A neutral Mg self-interstitial in ordered Mg₀.₅Zn₀.₅O in P3m1 (biaxially strained by +2% in the (0001) plane, supercell of 36 atoms, pure-element chemical potentials) was studied in PET-OMat-S (machine-learned potential), where its formation energy E_f equals 2.55 eV.

A neutral C monovacancy (site 1 of 6) in C₆PbSi₅ in Pm (24-atom supercell, referenced to the pure elements) was studied in PET-OMAD-S (machine-learned potential), where its formation energy E_f equals 1.16 eV.